Within r2SCAN, Ba$_2$Sr$_2$MnFeTaWO$_{12}$ (R3) is found to have a theoretical density of 7.04 g cm⁻³, a decomposition energy (negative if stable) of 16 meV/atom and an energy of cohesion of 6.13 eV atom⁻¹.
The (10-12) surface of NiAs-type VTe (P63/mmc) was studied in r2SCAN, where its valence band maximum below the vacuum level equals 4.24 eV.